Simulation summary

orthorhombic PdSn4 (Ccce)
functional: PBEsol
phonon-limited resistivity at 300 K along the best direction: 21.13 μΩ cm
ratio of the highest to the lowest resistivity by direction: 1.19
phonon-limited resistivity at 77 K by Ziman's formula: 4.79 μΩ cm
rise of the phonon-limited resistivity with temperature at 300 K: 0.344 % per K
Drude lifetime of the electrons at 300 K: 9.9 fs
plasma energy in PBEsol: 4.64 eV